Calculated properties

transition-state theory on RPBE//r²SCAN+rVV10 run on otherwise clean Si(001)-2×1, with one P atom in the nearest like top site that isn't bonded to the site, reaction GeH3* → GeH2* + H* (decomposition of an adsorbed fragment; the group's H moves to a surface Si atom that is three or more bonds from its site, and its Ge atom bonds to a surface P atom that is two bonds from its site) at the two atoms of one dimer (Si-GeH3 and Si-H), 2.36 nm² cell (remark: r2SCAN+rVV10 missed its lab check on barriers; a bare dimer is flat rather than buckled in some state; a spin crossing wasn't calculated; a structure isn't fully relaxed; its electronic state is in doubt) finished: log10 of the rate constant of crossing the barrier in s⁻¹ (400 °C) = 6.8, log10 of the rate constant of crossing the barrier in s⁻¹ (600 °C) = 8.1, log10 of the rate constant of crossing the barrier in s⁻¹ (800 °C) = 9.0, log10 of the rate constant of crossing the barrier in s⁻¹ (1000 °C) = 9.6
ωB97M-V//ωB97X-D3(BJ) run on silylation channel of the gas-phase Al(CH3)2Cl + SiH2Cl2 reaction leading to Al(SiHCl2)(CH3)2 + HCl (remark: not checked against measurements; the saddle lies below the separated products) finished: activation enthalpy at 298 K (from separated reactants, singlet path) = 168.3 kJ/mol
DFT-r2SCAN run on alpha-Al2O3 [R-3c], C on O's site next to interstitial H, charge +1, atom: C with 1 H at 1.08 Å, 1 O at 1.71 Å and 4 Al at 1.99 to 2.22 Å, part of the defect finished: Bader charge of C (ground state) = -1.20 e
rev-vdW-DF2 run on CH3C(CH)OH(a) → CH3C(CH)O(a) + H(a) on CoAl(110)-Al/Co (remark: this method missed its lab check) finished: activation barrier from the adsorbed reactant = 0.42 eV
HISS run on H interstitial near the amorphous ZrO2/amorphous SiO2 interface, 4.6 Å into the amorphous ZrO2 from interface 1, bonded to 1 O at charge +1, bonded to 3 Zr at charge -1 (remark: one site in one model; its depth differs with its charge; the same calculation in HSE06 missed its lab check) finished: transition level above valence band of amorphous ZrO2 (+1/-1) = 4.59 eV
DFT-r2SCAN run on monolayer GeS (SnS type), at +4% biaxial strain, uniform polarization reversal at fixed lattice (remark: not checked against measurements) finished: switching barrier = 747.60 meV per 4-atom cell
DFT-r2SCAN run on amorphous form of InGaZnO4, O atom (bonded to 1 In, 1 Ga and 2 Zn; 3.86 Å from the defect) at interstitial H (charge +1; as a hydroxyl; nearest metals Zn at 2.2 Å, In at 2.6 Å, Ga at 2.7 Å, In at 2.8 Å and Ga at 2.9 Å) (remark: such values missed their lab check; a learned potential made the glass) finished: quadrupole coupling C_Q of ¹⁷O = -2.09 MHz, field-gradient asymmetry η = 0.86
PBE0-D3(BJ)//ωB97X-D3(BJ) run on gas-phase abstraction from GeH4 by CH3 to form GeH3 and CH4 (remark: the same calculation in ωB97M-V missed its lab check on activation energies) finished: activation enthalpy at 298 K (from separated reactants, doublet path) = 7.6 kJ/mol
CCSD(T)//PBE0-D3(BJ) run on gas-phase reaction GeH2(AsH3) → GeH2 + AsH3 (remark: not checked against measurements) finished: bond dissociation enthalpy at 298 K = 63.8 kJ/mol
PBEsol + Boltzmann transport with a constant relaxation time run on Ir2LaAs2 [P4/nmm, tetragonal], r2SCAN structure (remark: the same calculation in r2SCAN missed its lab check on Hall coefficients for a constant mean free path) finished: ordinary weak-field Hall coefficient at 295 K (negative if electron-like) (field along a) = 3.34 ×10⁻¹⁰ m³/C, ordinary weak-field Hall coefficient at 295 K (negative if electron-like) (field along c) = 3.86 ×10⁻¹⁰ m³/C, ordinary weak-field Hall coefficient at 295 K (negative if electron-like) (averaged over directions) = 3.52 ×10⁻¹⁰ m³/C
RPBE//rev-vdW-DF2 run on the reaction C6H6* → cyclo[CCHCHCHCHCH]* + H* on Ir(211) finished: activation barrier from the adsorbed reactant = 1.57 eV, energy of the transition state relative to the gas-phase reactant = 0.45 eV
PBE0-D3(BJ) on r²SCAN+rVV10 geometries run on amorphous organosilicate dielectric (SiCOH) containing one -CH3 group per silicon atom (simulated as Si22C22O33H66), reaction Si-O + H2 → Si-H + H-O of one molecule with one Si-O bond, at one 1.64 Å bond picked for a low transition state, with the attacked Si bonded to 2 O and 2 C, and the leaving O to 2 Si at an angle of 137° to the bond (remark: barely checked against measurements; the glass is a bond-switching model; probably about 0.2 eV too low, to judge by coupled cluster on molecules) finished: transition-state energy (relative to the free gas and the empty glass) = 2.42 eV, activation barrier (from the molecule's lowest state beside the bond) = 2.45 eV
ωB97M-V/SMD//B3LYP-D4 run on reaction in which HO2⁻ in water oxidizes the silicon–silicon bond of the Si model cluster Si(SiH3)2(OH)-SiH3, 3 further explicit waters, etchant at 1 mol/L, multistep oxidation (remark: this method missed its lab check; the change with temperature is unreliable) finished: Gibbs energy barrier at 80 °C (largest rise from the reactants or any minimum reached first) = 31.4 kJ/mol, log10 of the Eyring rate per bond in s⁻¹ (80 °C, 1 mol/L of etchant) = 8.2
r²SCAN+rVV10 run on bare W(110) slab, full inhibitor layer of iodoethane (bound by EtI → C2H4* + I* + ½ H2), 1.48 nm² cell, 2.7 molecules per nm² (remark: the first product reacted further) finished: diameter of the widest opening once the most weakly held molecule is removed = 4.5 Å, fraction of the surface covered by the molecules' van der Waals spheres = 0.81, diameter of the widest opening = 1.7 Å, mean height of the molecules' top atoms above the surface = 2.7 Å
r²SCAN-D4//ωB97X-D3(BJ) run on gaseous TiOBr⁻, triplet, anion of: bromooxotitanium (remark: the singlet is spin-contaminated, so the true gap is probably about twice this) finished: electronic energy of the singlet relative to the triplet = 0.22 eV
rev-vdW-DF2 run on reaction Ni(cyclo[C(CHCH3)CHCHCHCH])* → Ni* + cyclo[C(CHCH3)CHCHCHCH]* on Ni-terminated δ-Ni2Si(100) (axes b < a < c) (remark: this method missed its lab check) finished: activation barrier from the adsorbed reactant = 0.96 eV